compound, symmetry, theory, result
BiAlIrO6, P312, r2SCAN meta-GGA, magnetic moment 0.00 μB per atom
ScReMn, Imma, r2SCAN meta-GGA, volume 16.3 Å³ per atom
AgGaI4, P21/c, r2SCAN+rVV10, formation energy -0.47 eV per atom
LiRhSi, Pnma, r2SCAN meta-GGA, formation energy -0.71 eV per atom
Hf2Ti2C3S, P63/mmc, r2SCAN meta-GGA, formation energy -1.24 eV per atom
Li3SbO4, Cmmm, r2SCAN meta-GGA, density 4.57 g/cm³; energy above competing phases 58 meV/atom; cohesive energy 4.29 eV/atom
Na2CoP2O7, C2/c, HSE06 hybrid DFT, theoretical band gap 4.93 eV
Ni2GaAlSn, P3m1, GGA-PBE, density 7.17 g/cm³; energy above competing phases 65 meV/atom; cohesive energy 4.11 eV/atom; states at Fermi level 0.24 per eV per atom
Cs2AgFeBr6, R-3m, r2SCAN+rVV10, largest atomic moment 3.94 μB; magnetisation 0.00 T; lead of parallel spins over the best other order -33 meV per magnetic atom
Li5CuO4, C2/m, r2SCAN meta-GGA, density 2.88 g/cm³; energy above competing phases 10 meV/atom; cohesive energy 4.04 eV/atom
Ca3NbN3, Cmcm, r2SCAN meta-GGA, magnetic moment 0.00 μB per atom
Na2AgHgCl6, P21/c, r2SCAN+rVV10, theoretical least direct gap 0.63 eV
Tl7Fe2O2Cl8, Immm, r2SCAN meta-GGA, density 6.74 g/cm³; energy above competing phases 45 meV/atom; cohesive energy 3.32 eV/atom; states at Fermi level 0.50 per eV per atom
(N2)(S8)2(AsNS2Cl2)(S2Cl2), P1, r2SCAN+D4, density 1.94 g/cm³; energy above competing phases 102 meV/atom
Li2S2, I4/mcm, r2SCANh, theoretical least direct gap 3.28 eV; density 1.57 g/cm³; energy above competing phases 142 meV/atom
PbMg(CO3)2, R-3, HSE06 hybrid DFT, theoretical least direct gap 5.98 eV